Computed values

compound	symmetry	functional	volume [Å³/atom]
Pd2Cu13	#2	r²SCAN	12.0